DFT results

Crystal	Space group	Method	Wavelength at the reflectance minimum [nm]	Reflectivity at the dip [%]
TmMo6S8	R-3	r2SCAN	460	39
BaInSi	Imma	r2SCAN	580	39
hexagonal Y₃RhGa₃Si₂	P-62m	r2SCAN	540	47
tetragonal Ac₂MgGa₇	P-4m2	r2SCAN	610	61